DFT results

[DFT-PBEsol] V4O2H7F in P1 (remark: doubtful: the cell and its end members may not have kept one structure): ΔH_mix relative to V2OF4 (C2/c) and V2OH4 (C2/c) = 233.8 meV atom⁻¹
[vdW-DF2] V4O2HF7 in P1 (remark: doubtful: it includes the strain energy of another functional's geometry): ΔH_mix relative to V2OF4 (C2/c) and V2OH4 (C2/c) = 1.087 meV atom⁻¹